{"formula": "hydroxylated α-cristobalite SiO2(101) (single silanols, 4.9 OH/nm²)", "case": "reaction O-Sn(NMe2)2(OH)* + H2O → O-Sn(NMe2)(OH)2* + HNMe2 (co-reactant's ligand exchange; following O-H* + Sn(NMe2)4 → O-Sn(NMe2)3* + HNMe2 and then O-Sn(NMe2)3* + H2O → O-Sn(NMe2)2(OH)* + HNMe2; the grafted Sn is bonded to one O of the surface), calculated in a cell of 1.63 square nanometers", "xc": "HSE06-D3(BJ)//r2SCAN+rVV10 with a CCSD(T) cluster correction", "remark": "r2SCAN+rVV10 missed its lab check on barriers", "activation energy from the adsorbed state [eV]": 0.45, "ΔE‡ relative to separated reactants [eV]": -0.29, "transition-state energy relative to the adsorbed products [eV]": 1.06, "effective barrier with desorption included (largest climb from any state to a later one along the reaction path) [eV]": 1.21}